First-principles data

Cu3TaSe2S2 (Cmm2) was studied in rev-vdW-DF2 (remark: doubtful: it includes the strain energy of another functional's geometry), where its excess enthalpy over a mechanical mixture of P-43m Cu3TaS4 and P-43m Cu3TaSe4 equals -4.611 meV atom⁻¹.